At the r²SCAN level, the AlNaH₄ (001) surface (space group I4₁/a) shows an ionization potential of 6.78 eV. According to r²SCAN, the FeMg₂H₆ (111) surface (space group Fm-3m) (spin-unpolarized) has an ionization potential of 4.41 eV.